Simulation summary

Calculations on the point defect Si_Al in Y2Cu3Zn4Al (#115) (1-in-4 replacement) with r²SCAN+SOC (remark: doubtful: it includes the strain energy of another functional's geometry) yield a substitution energy E_sub of -0.03 eV. With r2SCAN, we obtain for a neutral Ga interstitial in Ba2In3Ga4Sn (P-4m2) (30-atom cell) a maximum host-atom displacement Δr_max of 1.131 Å. Calculations on the (110) face of La2O (#123) (10.2 Å slab) with HISS (remark: doubtful: it includes the strain energy of another functional's geometry) yield an E_surf of 0.63 J m⁻². With r²SCAN+D3(BJ), we obtain for a 2D sheet of Ta4WSe10 (#8) (layer count 2) a D(E) averaged from about 0.2 eV below to about 0.2 eV above E_F of 0.446 states/eV per atom. With HSE06, we obtain for CsAsF4 (#5) a calculated band gap of 6.24 eV. Calculations on the (11-20) surface of ZrV3C4 (R-3m) (7.5 Å film) with HSE12s yield a D(E) averaged from about 0.2 eV below to about 0.2 eV above E_F of 0.334 states/eV per atom. With HSE06, we obtain for Zr3AuC (#63) (remark: doubtful: it includes the strain energy of another functional's geometry) a formation enthalpy of -0.76 eV per atom. With r2SCAN, we obtain for a neutral Cr vacancy in TaWCr2 (P4/mmm) (32-atom cell) a D(E) averaged from about 0.4 eV below to about 0.4 eV above E_F of 0.698 states/eV per atom. Calculations on the (110) surface of TiFeCoGa (F-43m) (4.1 Å film) with r2SCAN (remark: doubtful) yield a magnetic moment of 0.42 μ_B/atom. With r²SCAN+SOC, we obtain for MgPd5Te (P4/mmm) a D(E) averaged from about 0.4 eV below to about 0.4 eV above E_F of 0.289 states/eV per atom. Calculations on the (110) face of ScZrRuIn (#99) (4.5 Å slab) with LDA yield a WF of 4.12 eV. With HSE06, we obtain for Pt2NiAl3 (R3m) a D(E) averaged from about 0.4 eV below to about 0.4 eV above E_F of 0.354 states/eV per atom. With optB88-vdW, we obtain for CsKS (#62) an effective mass of electrons of 0.29 m0. Calculations on the point defect Si_As (site 1 of 2) in Sc6P2As3Sb (#2) (1-in-9 replacement) with PBEsol yield a D(E) averaged from about 0.4 eV below to about 0.4 eV above E_F of 0.209 states/eV per atom. With HSE06, we obtain for the (010) surface of CdZn3S2Se2 (Cm) (4.0 Å film) a valence band maximum below the vacuum level of 6.57 eV. Calculations on the (010) face of InGaAl2N4 (#12) (7.5 Å slab) with HSE06 yield an electron affinity χ of 4.30 eV. Calculations on the (11-20) face of BaIrGaO6 (#149) (7.8 Å slab) with HSE06 yield a calculated band gap of 1.06 eV. With evGW0@r²SCAN, we obtain for the neutral point defect v_Te in Ge2SeTe (#160) (supercell of 28 atoms) a calculated occupied-unoccupied gap of 0.046 eV. With r2SCAN, we obtain for the point defect Al_Ga (site 3 of 4) in Mg2ZnGa9 (#123) (1-in-18 replacement) a lattice parameter a of 4.142 Å, a unit-cell parameter c of 12.24 Å, a mean distance between the dopant and its 12 nearest neighbours of 2.911 Å and a volume change per atom of -0.072 %. With PBEsol, we obtain for In substituting for Nb in NbTe4 (C2/c) (1 in 6) a lattice parameter a of 9.219 Å, a unit-cell parameter b of 9.193 Å, a unit-cell parameter c of 6.927 Å, a mean distance between the dopant and its 8 nearest neighbours of 3.054 Å and a volume change per atom of 2.445 %. Calculations on Ga2Al4AsSb5 (Pmm2) with HSE06 yield a calculated width of the largest electronic gap close to E_F of 1.204 eV and a calculated occupied-unoccupied gap of 1.204 eV. Calculations on the (10-10) face of CoSnF6 (#148) (7.6 Å slab) with HSE06 yield a magnetic moment of 0.38 μ_B/atom. With r²SCAN+SOC, we obtain for the point defect Zr_Ta in TaMoN (#129) (1-in-8 replacement) a substitution energy E_sub of -1.30 eV. Calculations on Mn substituting for Au in AuIn2 (Fm-3m) (1 in 8) with r2SCAN (remark: doubtful: a missing or small moment may come from starting with too little spin, or none) yield a lattice parameter a of 6.529 Å, a mean distance between the dopant and its 8 nearest neighbours of 2.682 Å and a volume change per atom of -1.696 %. Calculations on Pt8Ag (I4/mmm) with EAM (force field) yield an atomic volume of 15.6 Å^3/atom. Calculations on the point defect As_Ge in Y4SiGeS2 (#119) (1-in-4 replacement) with r2SCAN yield a lattice parameter a of 5.709 Å, a unit-cell parameter c of 11.46 Å, a mean distance between the dopant and its 6 nearest neighbours of 2.872 Å and a volume change per atom of -0.210 %. With r²SCAN+SOC, we obtain for the (010) face of Ga3AlN2As2 (#8) (5.3 Å slab) (remark: doubtful: it includes the strain energy of another functional's geometry) an E_surf of 0.42 J m⁻². Calculations on the (100) face of RuRh8 (#139) (4.0 Å slab) with r2SCAN yield a WF of 4.25 eV. With r2SCAN, we obtain for the (001) surface of CaNiGa2 (Cmcm) (13.8 Å film) a D(E) averaged from about 0.2 eV below to about 0.2 eV above E_F of 0.516 states/eV per atom. With r²SCAN+D3(BJ), we obtain for the point defect P_S (site 4 of 4) in PbZnS2 (#156) (1-in-16 replacement) a calculated width of the largest electronic gap close to E_F of 0.659 eV and a calculated occupied-unoccupied gap of 0.000 eV. With r²SCAN+rVV10, we obtain for the neutral point defect v_Si in SiBi3O7 (#173) (supercell of 44 atoms) a D(E) averaged from about 0.4 eV below to about 0.4 eV above E_F of 0.045 states/eV per atom. With PBEsol, we obtain for the (10-10) face of MnGe (#191) (11.6 Å slab) a magnetic moment of 0.95 μ_B/atom.